With r2SCAN, we obtain for ordered ZnS0.5Te0.5 (P3m1, trigonal) ((11-20) biaxial strain, ε = -2.25%) a lowest Γ-point phonon frequency excluding acoustic modes (imaginary reported as negative) of 49.46 1/cm.
Calculations on WV3Si2Ge2 (Pm, monoclinic) with SevenNet-0 (machine-learned potential) (remark: doubtful: it relaxed to a cell whose proportions differ from the given one's by over 8%) yield a lowest Γ-point phonon frequency excluding acoustic modes (imaginary reported as negative) of 69.01 1/cm.
With MACE-MPA-0 (machine-learned potential), we obtain for KPtS6I (P312, trigonal) a lowest Γ-point phonon frequency excluding acoustic modes (imaginary reported as negative) of 64.17 1/cm.
Calculations on the yttrium gallium aluminum nitride YGaAl2N4 (P3m1, trigonal) ([0001] axis strained uniaxially by -2%) with PBE yield a lowest Γ-point phonon frequency excluding acoustic modes (imaginary reported as negative) of 72.57 1/cm, a mean electronic dielectric constant ε∞ of 5.919, a long-wavelength index of refraction (isotropic average) of 2.433 and an optical anisotropy Δn (ne − no) of -0.098.
Calculations on ordered Ge0.25Si0.75 (P-4m2, tetragonal) with LDA yield a lowest Γ-point phonon frequency excluding acoustic modes (imaginary reported as negative) of 122.9 1/cm.
Calculations on ordered Sn0.25Ge0.125Si0.625 (Cmm2, orthorhombic) with GFN1-xTB (tight binding) yield a lowest Γ-point phonon frequency excluding acoustic modes (imaginary reported as negative) of 50.90 1/cm.
In experiments on KNbO3 (Amm2), the electronic permittivity is 4.69 and the size of the birefringence is 0.1478 (single crystal). In experiments on KNbO3 (amorphous), the refractive index is 2.119 (barrier layer amorphised by He ion implantation, waveguide mode profiling). With r2SCAN+D3(BJ), we obtain for the potassium niobium oxide KNbO3 (P4mm, tetragonal) a lowest Γ-point phonon frequency excluding acoustic modes (imaginary reported as negative) of -117.9 1/cm, a mean electronic dielectric constant ε∞ of 5.144, a long-wavelength index of refraction (isotropic average) of 2.268 and an optical anisotropy Δn (ne − no) of -0.196.
Calculations on WMo3S8 (P-6m2) (-0.8% biaxial strain in the (0001) plane) with GFN1-xTB (tight binding) (remark: doubtful: it relaxed to a cell whose proportions differ from the given one's by over 8%) yield a lowest Γ-point phonon frequency excluding acoustic modes (imaginary reported as negative) of 14.94 1/cm.
Calculations on the niobium zirconium nitride NbZrN2 (P4/mmm, tetragonal) with PET-OMAD-S (machine-learned potential) yield a lowest Γ-point phonon frequency excluding acoustic modes (imaginary reported as negative) of -48.80 1/cm.
With MACE-MPA-0 (machine-learned potential), we obtain for WHfCSi (R3m, rhombohedral) a lowest Γ-point phonon frequency excluding acoustic modes (imaginary reported as negative) of 97.74 1/cm.
Calculations on InAl5P3As3 (Cm, monoclinic) with GFN1-xTB (tight binding) yield a lowest Γ-point phonon frequency excluding acoustic modes (imaginary reported as negative) of 18.55 1/cm.
Calculations on the niobium phosphide NbP (I41md, tetragonal) ((001) biaxial strain, ε = -2%) with PBE yield a lowest Γ-point phonon frequency excluding acoustic modes (imaginary reported as negative) of 181.8 1/cm.
With PBEsol, we obtain for a two-dimensional structure of GeSe (fixed GeS cell) a lowest Γ-point phonon frequency excluding acoustic modes (imaginary reported as negative) of 70.30 1/cm.
Calculations on Sn2HfTiO6 (Amm2) (on the lattice of Pb2HfTiO6) with PBEsol yield a lowest Γ-point phonon frequency excluding acoustic modes (imaginary reported as negative) of -112.0 1/cm.
Calculations on quartz (SiO2) (P3221, trigonal) (uniaxial strain ∥ [1-100]: +3%, transverse dimensions constant) with non-SCC DFTB (tight binding) yield a lowest Γ-point phonon frequency excluding acoustic modes (imaginary reported as negative) of 98.60 1/cm.
With PET-MAD-S 1.6 (machine-learned potential), we obtain for PbSn4S2Te3 (I4mm, tetragonal) a lowest Γ-point phonon frequency excluding acoustic modes (imaginary reported as negative) of -117.1 1/cm.
Calculations on intermetallic Co2Li11 (I-43m, cubic) with SevenNet-l3i5 (machine-learned potential) (remark: not the ground state) yield a lowest Γ-point phonon frequency excluding acoustic modes (imaginary reported as negative) of 88.79 1/cm.
With PET-OMat-S (machine-learned potential), we obtain for the rhenium molybdenum oxide ReMoO6 (P4/mmm, tetragonal) a lowest Γ-point phonon frequency excluding acoustic modes (imaginary reported as negative) of -79.18 1/cm.
With PET-OMAD-S (machine-learned potential), we obtain for Zn3In2Si3N8 (Pm, monoclinic) a lowest Γ-point phonon frequency excluding acoustic modes (imaginary reported as negative) of 72.47 1/cm.
With PBE, we obtain for Y2Pt2PSb (R3m) a lowest Γ-point phonon frequency excluding acoustic modes (imaginary reported as negative) of 29.59 1/cm.
Calculations on Hg3SeTe2 (P-3m1) with MACE-MPA-0 (machine-learned potential) yield a lowest Γ-point phonon frequency excluding acoustic modes (imaginary reported as negative) of -52.19 1/cm.
Calculations on Sr3O2Se (P-3m1) (on the lattice of Sr3O2S) with PBEsol yield a lowest Γ-point phonon frequency excluding acoustic modes (imaginary reported as negative) of 88.44 1/cm, a mean electronic dielectric constant ε∞ of 4.941, a long-wavelength index of refraction (isotropic average) of 2.223 and an optical anisotropy Δn (ne − no) of -0.080.
Calculations on TiReFeNi (P4mm) with MACE-MPA-0 (machine-learned potential) yield a lowest Γ-point phonon frequency excluding acoustic modes (imaginary reported as negative) of 104.5 1/cm.
Calculations on In2Ga3AlP6 (Cm) with GFN1-xTB (tight binding) yield a lowest Γ-point phonon frequency excluding acoustic modes (imaginary reported as negative) of 41.96 1/cm.
With EAM (force field), we obtain for FePdPt2 (P4/mmm) (remark: not the ground state) a lowest Γ-point phonon frequency excluding acoustic modes (imaginary reported as negative) of 110.8 1/cm.
With PBEsol, we obtain for the tungsten vanadium nitride WVN2 (P4/mmm, tetragonal) (remark: doubtful) a lowest Γ-point phonon frequency excluding acoustic modes (imaginary reported as negative) of -320.8 1/cm.
Calculations on B6N5Sb (P-62m, hexagonal) with GFN1-xTB (tight binding) yield a lowest Γ-point phonon frequency excluding acoustic modes (imaginary reported as negative) of -225.7 1/cm.
With PBEsol, we obtain for ordered Cs0.6Na0.4Br (I4/mmm, tetragonal) a lowest Γ-point phonon frequency excluding acoustic modes (imaginary reported as negative) of -72.03 1/cm.
With MACE-MPA-0 (machine-learned potential), we obtain for intermetallic MnCoNi (I4mm, tetragonal) a lowest Γ-point phonon frequency excluding acoustic modes (imaginary reported as negative) of 125.0 1/cm.
Calculations on BAlAsSb (R3m) with PBE+D3 yield a lowest Γ-point phonon frequency excluding acoustic modes (imaginary reported as negative) of 78.91 1/cm.
Calculations on intermetallic Ir3Al (Pm-3m, cubic) (fixed Ir3In cell) with MACE-MPA-0 (machine-learned potential) yield a lowest Γ-point phonon frequency excluding acoustic modes (imaginary reported as negative) of 14.11 1/cm.
With PBE, we obtain for ordered In0.5Ga0.5As (P-4m2, tetragonal) (fixed InGaSb2 cell) a lowest Γ-point phonon frequency excluding acoustic modes (imaginary reported as negative) of 63.80 1/cm.